DFT results

| Crystal | Space group | Method | Result |
|---|---|---|---|
| Co2Ni2Pt | I4/mmm, No. 139 | r2SCAN meta-GGA | theoretical density 12.13 g/cm^3; signed distance to the hull of all other phases (positive above) 81 meV/atom; cohesive energy per atom 4.90 eV atom⁻¹; electronic density of states at the Fermi level N(EF) 0.70 per eV per atom |
| Cd14SnTe16 | P-42m | r2SCAN+rVV10 | theoretical density 5.74 g/cm^3; cohesive energy per atom 2.48 eV atom⁻¹ |
| H9Pd3Sr2 | P4/mmm, No. 123 | r2SCAN meta-GGA | theoretical density 5.50 g/cm^3; signed distance to the hull of all other phases (positive above) 48 meV/atom; cohesive energy per atom 3.02 eV atom⁻¹; electronic density of states at the Fermi level N(EF) 0.14 per eV per atom |
| OsSeTe | P213, No. 198 | r2SCAN meta-GGA | theoretical density 10.99 g/cm^3; signed distance to the hull of all other phases (positive above) 25 meV/atom; cohesive energy per atom 4.47 eV atom⁻¹ |